Simulation summary

compound; system; method; remark; result
a-InGaZnO4 (cooling rate 270 K/ps); "O atom (bonded to 1 In, 1 Ga and 1 Zn; 2.71 Å from the defect) at an O vacancy holding one H (charge +1; as H on metal; the missing O was bonded to 2 In and 1 Ga; nearest metals Ga at 1.9 Å, In at 2.1 Å, In at 2.5 Å, Ga at 3.5 Å and In at 3.5 Å)"; DFT (r2SCAN); "not checked against measurements; a learned potential made the glass; without the cell's charged background, about 0.2 eV higher per unit of positive charge; with the core hole its sign may differ"; "initial-state O 1s core-level binding energy shift relative to the O average in the defect-free film -0.07 eV; O 1s BE shift (initial state only, same atom, defective minus pristine) 0.19 eV"
amorphous Al2O3 on amorphous InGaZn4O7; model's only O atom bonded to two In and one Al in the amorphous InGaZn4O7 in a stack; PBEsol on HSE06 geometries; "atoms' shifts narrowly missed their lab check; one small model of the interface"; initial-state O 1s chemical shift referenced to the mean peak position inside the amorphous InGaZn4O7 layer -0.54 eV